Compound  Space group  Case  Method  Remark  Result
InGaAsP  P-4m2  uniaxial strain ∥ [001]: +1.5%, transverse dimensions constant  HISS  -  theoretical bandgap 1.54 eV
MgZnHgCl6  Cm  -  r²SCANh  -  theoretical bandgap 3.86 eV
IrAgCu3  Cm  -  r²SCAN+rVV10  doubtful: it includes the strain energy of another functional's geometry  E_f 0.11 eV per atom
In3Al2As5  R3m  uniaxial strain ε = +1.5% along [0001]  vdW-DF3-opt1  -  elastic strain energy 1.740 meV per atom; uniaxial stress σ (positive in tension) 1.475 GPa
SrAl2Te4  P4/nbm  (110) plane strained biaxially by -2%  PBEsol  -  wavenumber of the lowest-lying optical phonon at the Brillouin zone centre (negative if imaginary) 38.12 cm⁻¹
Nb3W2Mo  P2/m  -  PBEsol  -  average DOS within approximately ±0.2 eV of the Fermi level 0.591 states/eV per atom; VRH shear modulus G 88.93 GPa; polycrystalline Young's modulus (Hill) 237.6 GPa; Poisson's ratio (Voigt–Reuss–Hill average) 0.336; polycrystalline longitudinal sound velocity 5.365 km/s; S-wave velocity of the polycrystalline material 2.666 km/s
Nb5Pt3  Cmmm  -  PBEsol  -  atomic volume 16.4 Å^3/atom
ZnMoPt6  P4/mmm  -  PBEsol  -  wavenumber of the lowest-lying optical phonon at the Brillouin zone centre (negative if imaginary) 91.92 cm⁻¹; ρ_ab (phonon-limited, 300 K) 21.66 uOhm cm; phonon resistivity ρ_ph parallel to c at T = 300 K 54.41 uOhm cm; e-ph coupling constant 0.273; electronic MFP λ_e (T = 300 K) 6.237 nm
Cs5K3S2Se2  Cm  -  optB88-vdW  -  theoretical bandgap 1.73 eV
Sn5S2Se2Te  R3m  -  PET-OMat-S (machine-learned potential)  -  atomic volume 27.8 Å^3/atom
LiLa2RuO6  C2/m  -  PBEsol+SOC  not the ground state  theoretical bandgap 0.17 eV
Zr2Se  P-3m1  -  HSE06  -  theoretical bandgap 0.00 eV